Computed values

crystal, space group, system, theory, remark, result
2H-Si, -, -1% biaxial strain in the (10-10) plane, PET-OMAD-S (machine-learned potential), -, "energy relative to the unstrained cell 2.260 meV/atom; mean in-plane stress, positive in tension -1.825 GPa"
LuYCl6, -, "freestanding sheet, +1.5% biaxial strain in its plane", PBE, -, computed band gap 5.23 eV
Ni6FeMn, P4/mmm, at 2.5 GPa, WC, -, density of states within about 0.4 eV of the Fermi level 0.897 states/eV per atom; spin polarisation near the Fermi level -16.39 %; largest spin moment on one atom 3.065 μB
PbAuLiN2, P-4m2, -, PBEsol, without LO-TO splitting, highest zone-center phonon 463 cm-1
Sr2N, R-3m, "+1% uniaxial strain along [0001], other dimensions held", PBE, -, computed band gap 0.00 eV
Mo3Ti3C5, Cm, -, PET-OMAD-S (machine-learned potential), without LO-TO splitting, highest zone-center phonon 738 cm-1
Al6NbCo, C2/m, -, PET-OMat-S (machine-learned potential), without LO-TO splitting, highest zone-center phonon 370 cm-1
TaC, P63/mmc, -, PBEsol, -, density of states within about 0.2 eV of the Fermi level 0.402 states/eV per atom; mean Fermi velocity 4.861 10⁵ m/s
Hf3Zr2S10, -, "sheet, +1.5% uniaxial strain along a shortest lattice vector, other dimensions held", PBEsol, -, "hole mass (harmonic mean over directions) 0.242 m_e; energy relative to the unstrained cell 1.986 meV/atom; uniaxial stress, positive in tension 1.183 N/m"
TiZrSr2O6, P4/mmm, -, PBE, -, density 5.063 g/cm³; mean distance to the nearest neighbour 2.157 Å; lattice constant a 4.079 Å; lattice constant c 8.088 Å; mean distance from the Ti site to its 6 nearest neighbours 2.002 Å
SnGe4Si7, Cm, -, PBEsol, -, bulk modulus 79 GPa
VTa3O10, Amm2, -, PBEsol, -, volume 16.4 Å³/atom